Calculated properties

crystal; space group; system; theory; result
tetragonal KCo2Ge2; I4/mmm; -; r2SCAN meta-GGA; "elastic shear modulus 25 GPa; Young's modulus 50 GPa"
Bi2MoTe2; R-3m; -; r2SCAN+rVV10; "maximum on-site magnetic moment 2.23 Bohr magnetons; net magnetization 0.00 T; magnitude of the spin polarisation of the Fermi-level density of states 0.00 %; ferromagnetic stabilization energy relative to the lowest competing magnetic order -6 meV per magnetic atom"
half-Heusler HfOsTe; -; (331) facet; r2SCAN+rVV10; surface energy σ 1.83 J m⁻²
triclinic copper titanate (CuTiO3); P1; -; r2SCAN+U; "maximum on-site magnetic moment 0.69 Bohr magnetons; net magnetization 0.00 T; ferromagnetic stabilization energy relative to the lowest competing magnetic order -2 meV per magnetic atom"
orthorhombic Na5C8S2; Imm2; (001) facet; r2SCAN meta-GGA; surface energy σ 0.18 J m⁻²
trigonal Ge3TeSe2; P3m1; -; r2SCAN+rVV10; volume 24.2 Å³/atom
monoclinic MgCd2V2O8; P21/c; temperature: 300; Boltzmann equation in PET-MAD, on a structure that the potential relaxed and DFT didn't; "relative coherence contribution to the lattice thermal conductivity at 300 K (BTE, machine-learned potential) 52.50 %; fractional four-phonon scattering rate Γ4/Γ_tot of heat-carrying phonons at 300 K from the Boltzmann transport equation (BTE) using an ML interatomic potential 13.8 %; phonon mean-free-path at a normalised accumulated thermal conductivity of 0.5 at 300 K (Peierls–Boltzmann equation, ML interatomic potential) 3.1 nm; lattice contribution to the a-axis thermal conductivity at 300 K (MLFF + BTE) 1.05 W/m·K; BTE-calculated LTC along the b axis at 300 K using a machine-learning force field (MLFF) 1.15 W/m·K; c-axis lattice thermal conductivity at 300 K from the Boltzmann transport equation with a machine-learned potential 1.25 W/m·K"
cubic Cs2Pb2O3; I213; temperature: 300; Boltzmann equation in PET-MAD, on a structure that the potential relaxed and DFT didn't; "relative coherence contribution to the lattice thermal conductivity at 300 K (BTE, machine-learned potential) 20.21 %; fractional four-phonon scattering rate Γ4/Γ_tot of heat-carrying phonons at 300 K from the Boltzmann transport equation (BTE) using an ML interatomic potential 13.8 %; phonon mean-free-path at a normalised accumulated thermal conductivity of 0.5 at 300 K (Peierls–Boltzmann equation, ML interatomic potential) 20.0 nm; lattice contribution to the a-axis thermal conductivity at 300 K (MLFF + BTE) 0.86 W/m·K; BTE-calculated LTC along the b axis at 300 K using a machine-learning force field (MLFF) 0.86 W/m·K; c-axis lattice thermal conductivity at 300 K from the Boltzmann transport equation with a machine-learned potential 0.86 W/m·K"
Sc2NiCu; Fm-3m; -; r2SCAN meta-GGA; "phonon-limited resistivity at 300 K along the most conductive direction (r2SCAN) 16.39 μΩ cm; resistivity ratio of the least conductive to the most conductive direction at the r2SCAN level 1.00; r2SCAN electron-phonon resistivity at 77 K in the Ziman approximation 2.96 μΩ cm; r2SCAN relative temperature coefficient of the electron-phonon resistivity, d(ln ρ)/dT, at 300 K 0.355 % per K; Drude relaxation time at 300 K (r2SCAN) 9.2 fs; ħω_p (r²SCAN) 5.69 eV"
hexagonal ScTiB4; P6/mmm; -; phonons alone in r2SCAN, at 300 K; electron MFP at 300 K from r²SCAN 17.2 nm
orthorhombic MgZnNBr; Pna21; -; r2SCAN, for one domain at 0 K; absolute c-axis piezoelectric strain coefficient d33 9.6 pC/N
trigonal LuYO2S; P3m1; -; r2SCAN meta-GGA; total magnetic moment per atom 0.00 μB per atom
monoclinic Y5Bi2O6F9; Cm; -; HSE06 hybrid DFT; calculated minimum direct band gap 5.27 eV
tetragonal CrWO5; P4/n; -; HSE06, on the structure from r2SCAN+U; electronic contribution to the dielectric constant 5.78
tetragonal Si13Se2; P-4m2; -; r2SCAN+rVV10; total magnetic moment per atom 0.00 μB per atom
ZnAl2; Cmcm; -; optB86b-vdW; ΔHf 0.04 eV/atom